PET-MAD, on a structure that it relaxed and DFT didn't run on CsCl-type RhGa(110) surface finished: ΔE_ads of C* (MLFF energy, MLFF-optimised geometry) = 3.48 eV, E_ads(CH₃) from MLIP relaxation = 0.66 eV, carbon adsorption energy minus CH₃ adsorption energy, relaxed and evaluated with a machine-learning interatomic potential = 2.82 eV
learned potential, on a structure that it relaxed and DFT didn't run on NiSi2 in Fm-3m, (110) surface finished: ΔE_ads of C* (MLFF energy, MLFF-optimised geometry) = 3.25 eV, ΔE_ads of O* (MLFF energy, MLFF-optimised geometry) = -1.21 eV, MLIP adsorption energy difference (C minus O) at MLIP-optimized geometries = 4.46 eV
learned potential, on a structure that it relaxed and DFT didn't run on LaPd2Ga3 in P6/mmm, (10-10) surface finished: ΔE_ads of C* (MLFF energy, MLFF-optimised geometry) = 2.69 eV, E_ads(CH₃) from MLIP relaxation = 0.43 eV, carbon adsorption energy minus CH₃ adsorption energy, relaxed and evaluated with a machine-learning interatomic potential = 2.26 eV
PET-MAD, on a structure that it relaxed and DFT didn't run on orthorhombic Nd₂NiGe₃(101) surface in Imm2 finished: ΔE_ads of C* (MLFF energy, MLFF-optimised geometry) = 2.39 eV
learned potential, on a structure that it relaxed and DFT didn't run on MgCu3 in Pmmn, (001) surface finished: ΔE_ads of C* (MLFF energy, MLFF-optimised geometry) = 3.45 eV, E_ads(CO) from MLIP relaxation = -0.44 eV, carbon adsorption energy minus CO adsorption energy, relaxed and evaluated with a machine-learning interatomic potential = 3.89 eV
PET-MAD, on a structure that it relaxed and DFT didn't run on tetragonal LaPt₃B(111) surface in P4mm finished: ΔE_ads of C* (MLFF energy, MLFF-optimised geometry) = 1.86 eV, E_ads(CH₃) from MLIP relaxation = 0.24 eV, carbon adsorption energy minus CH₃ adsorption energy, relaxed and evaluated with a machine-learning interatomic potential = 1.61 eV